Compound	Case	Theory	Lattice parameter a [Å]	Crystallographic density D$_x$ [g cm⁻³]	Mean nearest-neighbour (NN) spacing [Å]	Minimum first-shell distance around Sb [Å]	Distance from antimony to the furthest atom in its first coordination sphere [Å]	ΔV/V$_0$ [%]	experiment
half-Heusler TiCoSb	under 6 GPa pressure	r²SCAN	5.783	7.849	2.504	2.504	2.504	-3.524	TiCoSb (MgAgAs type (half-Heusler), F-43m) at ambient pressure: a = 5.872 Å